CaCu2GeS4 in I222, no. 23
functional: LAK
electron effective mass: 0.77 m_e

Y3Cu2Al in P4/mmm, no. 123
functional: HSE
density of states within about 0.2 eV of the Fermi level: 0.508 states/eV per atom

CaZn2In in Fm-3m, no. 225
functional: GGA-PBEsol
remark: without LO-TO splitting
highest zone-center phonon: 209 cm-1

AgCd2AlS4 in I-42m
functional: AK13
mean electronic relative permittivity: 4.553
long-wavelength refractive index (mean over directions): 2.134

Ti3Ge in Pm-3m, no. 221
functional: r²SCAN
lattice constant a: 3.997 Å
density: 5.623 g/cm³
mean distance to the nearest neighbour: 2.826 Å

BaLuO6Br in P312, at 6 GPa
functional: PBEsol+D3
volume: 14 Å³/atom

BaHgSbH in P4/nmm, no. 129, in the unit cell of BaHgAsH
functional: r²SCAN
density of states within about 0.2 eV of the Fermi level: 0.127 states/eV per atom

KNaSnF6 in P312, no. 149
functional: SevenNet-0 (machine-learned potential)
elastic constant C44: 10.99 GPa
Poisson's ratio (Hill average): 0.296
longitudinal speed of sound in a polycrystal: 3.440 km/s
transverse speed of sound in a polycrystal: 1.851 km/s
elastic Debye temperature: 233.8 K

Sr3Ca5As4 in C2, no. 5, +2.25% [010]/[001] shear strain
functional: MACE-MPA-0+D3(BJ) (machine-learned potential)
energy relative to the unstrained cell: 1.166 meV/atom
shear stress: 0.582 GPa

ZnCd2HgS3Se in Pm, no. 6
functional: SevenNet-l3i5 (machine-learned potential)
shear modulus (Hill average): 15.79 GPa
Young's modulus (Hill average): 43.01 GPa
highest zone-centre vibration of the computed cell: 268.8 cm⁻¹
energy of mixing from Cd3HgS3Se and Zn3HgS3Se in the Pm structure: 9.825 meV/atom
Poisson's ratio (Hill average): 0.362
longitudinal speed of sound in a polycrystal: 3.688 km/s

Ba3Sr3Zn2 in Immm, no. 71
functional: PET-MAD-S 1.6 (machine-learned potential)
volume: 45 Å³/atom

YFe2Ga2C in P4/mmm, +1.5% biaxial strain in the (001) plane
functional: optB88-vdW
volume: 14 Å³/atom

NaLi2TlI4 in Cmmm, no. 65
functional: r²SCAN
highest zone-centre vibration of the computed cell: 202.2 cm⁻¹

Ba2SrCaC4O12 in Pm, no. 6
functional: MACE-MPA-0+D3(BJ) (machine-learned potential)
volume: 14 Å³/atom

CaScCu2Pb2 in P-3m1
functional: r²SCAN
density: 7.824 g/cm³
mean distance to the nearest neighbour: 2.808 Å
lattice constant a: 4.517 Å
lattice constant c: 7.525 Å
mean distance from the Pb site to its 3 nearest neighbours: 2.677 Å

MnFeSe2 in P-4m2, no. 115
functional: r2SCAN+rVV10
density of states within about 0.2 eV of the Fermi level: 0.493 states/eV per atom
mean Fermi velocity: 3.507 10⁵ m/s
spin polarisation near the Fermi level: 0.07 %
largest spin moment on one atom: 2.872 μB